trigonal barium yttrium copper silicide BaYCu₂Si₂ [P-3m1] | HSE | D(E) averaged from about 0.2 eV below to about 0.2 eV above EF: 0.387 states/eV per atom
orthorhombic lutetium zinc silicide Lu₂Zn₃Si [Fmmm] | GGA-PBEsol | formation energy per atom: -0.50 eV atom⁻¹
C6H9N3S2 [P21] | HSE06+D3(BJ) | conduction-band effective mass: 1.69 m₀
rhombohedral Mn₅CoNi intermetallic [R3m] | HSE | cell volume per atom: 10.2 A^3/atom
rhombohedral lutetium copper oxide LuCuO₂ [R-3m] | GGA-PBEsol | formation energy per atom: -2.35 eV atom⁻¹
monoclinic PdAgCu₃ intermetallic [C2/c] | HSE | D(E) averaged from about 0.2 eV below to about 0.2 eV above EF: 0.227 states/eV per atom
Zn6STe5 [P3m1] | PET-OMat-S (machine-learned potential) | formation energy per atom: -0.49 eV atom⁻¹
cubic tin lead telluride Sn₃PbTe₄ [Pm-3m], 1.5 GPa | HSE (remark: doubtful: the gap is so narrow that the bands may be crossed or inverted) | computed bandgap energy: 0.03 eV
MnFe2PdCo2 [P4mm] | r²SCAN | net magnetic moment μ: 2.33 Bohr magnetons per atom
tetragonal Sc₅RuAg₄ intermetallic [P4/mmm] | MS1 | formation energy per atom: -0.46 eV atom⁻¹
rhombohedral Ga₄BN₂P₃ [R3m] | MS-PBEl | D(E) averaged from about 0.2 eV below to about 0.2 eV above EF: 0.068 states/eV per atom
rhombohedral MgLa₂SiO₆ [R-3] | r²SCAN | cell volume per atom: 11.0 A^3/atom